Calculated properties

rev-vdW-DF2 run on Po2Bi2S (R-3m), sheet, 2 layers finished: effective mass of electrons = 0.04 m₀
TASK run on VPO₅ (P4/nmm, #129), 2D sheet, 1 layer finished: effective mass of electrons = 2.45 m₀
r2SCAN run on SrCa₅Ir₂O₁₂ (P1, #1) (remark: doubtful) finished: effective mass of electrons = 1.41 m₀
r2SCAN run on Mg₄HgSeTe₄ (I-4, #82) finished: effective mass of electrons = 0.20 m₀
HSE06 run on perovskite CsCaH₃ (Pm-3m, #221) finished: effective mass of electrons = 0.44 m₀
HSE06 run on Cd3HgBeSTe4 (Pm) finished: effective mass of electrons = 0.12 m₀
rev-vdW-DF2 run on stibnite Sb2S3 (Pnma) finished: effective mass of electrons = 0.43 m₀
PBEsol run on CsNaTlSb (R3m, #160) (remark: doubtful) finished: effective mass of electrons = 0.29 m₀